At the DFT-r2SCAN level, Sn₃AlCa₄ [Pmm2] shows a density of states at the Fermi level with spin-orbit coupling of 0.25 per eV per atom.
According to DFT-r2SCAN, BiInAu₄ [Cmcm] has a density of states at the Fermi level with spin-orbit coupling of 0.32 per eV per atom.
According to DFT-r2SCAN, Pt₆Rh₅Fe [Immm] has a density of states at the Fermi level with spin-orbit coupling of 1.23 per eV per atom and an atomisation energy per atom including spin-orbit effects of 5.25 eV/atom.
At the DFT-r2SCAN level, Cu₄Ni₂Hf₃ [P-62m] shows a density of states at the Fermi level with spin-orbit coupling of 0.51 per eV per atom and an atomisation energy per atom including spin-orbit effects of 5.06 eV/atom.
At the r2SCAN+rVV10 level, Au2InAlSe4 [I-4] shows a density of states at the Fermi level with spin-orbit coupling of 0.004 per eV per atom.
At the DFT-r2SCAN level, Zn₅Pt₂Ba [Immm] shows a density of states at the Fermi level with spin-orbit coupling of 0.44 per eV per atom.
According to r2SCAN+rVV10, La5Sb4S [I4/m] has a density of states at the Fermi level with spin-orbit coupling of 0.26 per eV per atom.
At the r2SCAN+rVV10 level, MnCrTe4 [P2/m] shows a density of states at the Fermi level with spin-orbit coupling of 0.29 per eV per atom.
According to DFT-r2SCAN, AlHf₂Si₃ [Amm2] has a density of states at the Fermi level with spin-orbit coupling of 0.22 per eV per atom and an atomisation energy per atom including spin-orbit effects of 5.49 eV/atom.
According to DFT-r2SCAN, Cr₂W [Fd-3m] has a density of states at the Fermi level with spin-orbit coupling of 1.27 per eV per atom and an atomisation energy per atom including spin-orbit effects of 4.59 eV/atom.
According to DFT-r2SCAN, Au₃Ba₄S [Pm] has a density of states at the Fermi level with spin-orbit coupling of 0.42 per eV per atom.
At the DFT-r2SCAN level, Pu₂Rb₅F₁₂ [C2/m] shows a density of states at the Fermi level with spin-orbit coupling of 0.52 per eV per atom.
According to DFT-r2SCAN, InAuBaGe₂ [I4mm] has a density of states at the Fermi level with spin-orbit coupling of 0.32 per eV per atom.
At the DFT-r2SCAN level, MnHgCu₂Se₄ [I-42m] shows a density of states at the Fermi level with spin-orbit coupling of 0.38 per eV per atom.
According to DFT-r2SCAN, ZnAu₂Mg₂ [P4/mbm] has a density of states at the Fermi level with spin-orbit coupling of 0.31 per eV per atom.
According to DFT-r2SCAN, Ga₅Mn₂Hf [I4/mmm] has a density of states at the Fermi level with spin-orbit coupling of 0.32 per eV per atom.
According to DFT-r2SCAN, Zn₄HfMg₃ [I4/mmm] has a density of states at the Fermi level with spin-orbit coupling of 0.34 per eV per atom and an atomisation energy per atom including spin-orbit effects of 2.25 eV/atom.
At the DFT-r2SCAN level, Ir₄Rh [R-3m] shows a density of states at the Fermi level with spin-orbit coupling of 1.00 per eV per atom and an atomisation energy per atom including spin-orbit effects of 6.18 eV/atom.
At the DFT-r2SCAN level, Ba6IrCu [R-3] shows a density of states at the Fermi level with spin-orbit coupling of 0.79 per eV per atom.
At the DFT-r2SCAN level, Au₂IrCoLa₅ [Cmc2₁] shows a density of states at the Fermi level with spin-orbit coupling of 0.78 per eV per atom.
At the DFT-r2SCAN level, Pt₉CrTi₂ [P4/mmm] shows a density of states at the Fermi level with spin-orbit coupling of 0.69 per eV per atom and an atomisation energy per atom including spin-orbit effects of 5.65 eV/atom.
At the DFT-r2SCAN level, Al₂Ir₂Mg [P4/mbm] shows a density of states at the Fermi level with spin-orbit coupling of 0.26 per eV per atom and an atomisation energy per atom including spin-orbit effects of 5.10 eV/atom.
At the DFT-r2SCAN level, PtPd₂SrAs [P4/nmm] shows a density of states at the Fermi level with spin-orbit coupling of 0.50 per eV per atom.
According to r2SCAN+rVV10, PtAg₃Br₂Cl₆ [C2/m] has a density of states at the Fermi level with spin-orbit coupling of 0.58 per eV per atom.